* ZB gallium arsenide, B–Ga complex (B<sub>Ga</sub>–Ga<sub>As</sub>), lowest-energy structure taken separately for each charge: HSE06 (remark: the spin is unsure; it may have changed its form) formation energy relative to the unstrained crystal at -2% biaxial strain in the (001) plane, most stable orientation, defect charge 0 -326 meV